First-principles data

crystal, symmetry, functional, atomic volume [Å^3/atom]
HfTiS4, C2/c, rVV10, 21